First-principles data

Task: estimate the transition-state theory on rev-vdW-DF2//r2SCAN+rVV10 result for the reaction Zr(NMe2)4 → C8H23N4Zr* + H* (by C-H scission; Zr(NMe2)4 = tetrakis(dimethylamido)zirconium) at a full inhibitor layer of bis(dimethylamino)dimethylsilane (bound by SiMe2(NMe2)2 → SiC4H12N* + C2H6N*; 1.3 per nm²) on bare W(110) (1.48 nm² cell, gas at 10 Pa) (remark: not checked against measurements; other bonds change too; with estimated vibrations).
Answer: log10 of the backward rate constant (s⁻¹) at 250 °C 4.2

Task: estimate the transition-state theory on ωB97M-V//r2SCAN+rVV10 result for the reaction O-H* + Hf(NMe2)4 → O-Hf(NMe2)3* + HNMe2 (Hf(NMe2)4 = tetrakis(dimethylamido)hafnium) at a full inhibitor layer of acetic acid (bound by AcOH + OH* → C2H3O2* + H2O; 4.5 per nm²), less one molecule per cell, on hydroxylated monoclinic ZrO2(-111), with 4.5 bridging OH per nm² (1.33 nm² cell, gas at 10 Pa) (remark: not checked against measurements; from a constrained structure, not a true saddle; with estimated vibrations).
Answer: log10 of the backward rate constant (s⁻¹) at 250 °C 8.0 and log10 of the reactive sticking coefficient at 250 °C -0.6

Q: What does transition-state theory on r2SCAN+rVV10 give for the reaction O-H* + MoOF4 → O-MoOF3* + HF on TiN(111) ending in a complete oxygen layer at the would-be nitrogen sites, with every third O atom bonded to H (0.93 nm² supercell, gas pressure 10 Pa) (remark: this method missed its lab check on sticking probabilities; with estimated vibrations)?
A: The log10 of the backward rate constant (s⁻¹) at 250 °C is 12.3 and the log10 of the reactive sticking coefficient at 250 °C is 0.0.

Q: What does transition-state theory on rev-vdW-DF2//r2SCAN+rVV10 give for the reaction F* + MoOCl4 → Cl* + MoOFCl3 on amorphous Al2O3 with 7.2 F per nm² (1.11 nm² cell, gas at 10 Pa) (remark: this method missed its lab check on sticking probabilities; a lower path may exist; one patch of a glass that a learned potential made; the slab has a lower form)?
A: The log10 of the backward rate constant (s⁻¹) at 250 °C is 11.1 and the log10 of the reactive sticking coefficient at 250 °C is -6.5.

Q: What does transition-state theory on r2SCAN+rVV10 give for the reaction O-H* + MoF6 → O-MoF5* + HF on a-Si2N2O (NH2: 1.7 nm⁻², OH: 3.4 nm⁻², NH: 3.4 nm⁻²) (1.18 nm² supercell, gas pressure 10 Pa) (remark: this method missed its lab check on sticking probabilities; its edge-sharing tetrahedra may be unusually reactive; one patch of a glass that a learned potential made; the slab has a lower form)?
A: The log10 of the backward rate constant (s⁻¹) at 250 °C is 5.2 and the log10 of the reactive sticking coefficient at 250 °C is -0.6.

Task: estimate the transition-state theory on rev-vdW-DF2//r2SCAN+rVV10 result for the reaction O-H* + RuO4 → O-RuO3(OH)* on disordered RuO2 layer on Ru(0001), with 3.8 OH per nm² (a model of ruthenium's native oxide) (1.57 nm² cell, gas at 10 Pa) (remark: this method missed its lab check on sticking probabilities; its electronic state is in doubt; one patch of a glass that a learned potential made; other bonds change too).
Answer: log10 of the backward rate constant (s⁻¹) at 250 °C 4.7

Q: What does transition-state theory on r2SCAN+rVV10 give for the reaction [C2H4S]H* + RuO4 → [C2H4S]ORuO2(OH)* at a full inhibitor layer of ethanethiol (bound by EtSH → C2H5S* + ½ H2; 6.1 per nm²) on clean Cu(111) (1.48 nm² supercell, gas pressure 10 Pa) (remark: not checked against measurements; a product has no bond to the surface, and might desorb; each molecule is taken to wait as the bound ion; other bonds change too; with estimated vibrations)?
A: The log10 of the backward rate constant (s⁻¹) at 250 °C is -5.1.

Task: estimate the transition-state theory on optB88-vdW//r2SCAN+rVV10 result for the reaction MoOF4 → MoOF3* + F* on clean Ru(0001) (1.01 nm² supercell, gas pressure 10 Pa) (remark: r2SCAN+rVV10 missed its lab check on sticking probabilities; a higher saddle may lie on the way).
Answer: log10 of the backward rate constant (s⁻¹) at 250 °C 9.1

Task: estimate the transition-state theory on rev-vdW-DF2//r2SCAN+rVV10 result for the reaction Ru(EtCp)2 → C14H17Ru* + H* (by C-H scission; Ru(EtCp)2 = bis(ethylcyclopentadienyl)ruthenium) at a full inhibitor layer of bis(dimethylamino)dimethylsilane (bound by SiMe2(NMe2)2 → SiC6H17N2* + ½ H2; 2.0 per nm²), less one molecule per cell, on bare Mo(110) (1.54 nm² cell, gas at 10 Pa) (remark: not checked against measurements; an unconfirmed saddle; the inhibitors move aside, over an unknown barrier; with estimated vibrations).
Answer: log10 of the backward rate constant (s⁻¹) at 250 °C 11.8 and log10 of the reactive sticking coefficient at 250 °C 0.0

Task: estimate the transition-state theory on rev-vdW-DF2//r2SCAN+rVV10 result for the reaction O-H* + HfCp(NMe2)3 → O-Hf(C5H5)(NMe2)2* + HNMe2 (HfCp(NMe2)3 = (cyclopentadienyl)tris(dimethylamido)hafnium) at a full inhibitor layer of bis(dimethylamino)dimethylsilane (bound by SiMe2(NMe2)2 + H* → SiC4H12N* + C2H7N; 2.1 per nm²) on OH-terminated amorphous SiO2 (4.1 OH nm⁻²) (1.45 nm² supercell, gas pressure 10 Pa) (remark: not checked against measurements; an unconfirmed saddle; includes a rearrangement of the surface; one patch of a glass that a learned potential made; the slab has a lower form; with estimated vibrations).
Answer: log10 of the backward rate constant (s⁻¹) at 250 °C 6.5

Task: estimate the transition-state theory on optB88-vdW//r2SCAN+rVV10 result for the reaction O-H* + WCl5 → O-WCl4* + HCl on Cu2O(100) slab with 5.6 bridge-bonded OH per nm² (native Cu oxide model) (1.43 nm² supercell, gas pressure 10 Pa) (remark: r2SCAN+rVV10 missed its lab check on sticking probabilities; a lower, reacted state exists; with estimated vibrations).
Answer: log10 of the backward rate constant (s⁻¹) at 250 °C 7.6 and log10 of the reactive sticking coefficient at 250 °C 0.0

Task: estimate the transition-state theory on HSE06-D3(BJ)//r2SCAN+rVV10 result for the reaction MoO2Cl2 → MoO2Cl* + Cl* at a full inhibitor layer of trimethoxy(propyl)silane (bound by Si(nPr)(OMe)3 + H* → SiC5H13O2* + CH4O; 2.5 per nm²) on OH-terminated amorphous HfO2 (6.7 OH nm⁻²) (1.19 nm² supercell, gas pressure 10 Pa) (remark: not checked against measurements; from a constrained structure, not a true saddle; in the adsorbed product the ligand only bridges to the surface; one patch of a glass that a learned potential made; the top may be a constrained point on the way into the layer; with estimated vibrations).
Answer: log10 of the backward rate constant (s⁻¹) at 400 °C 4.7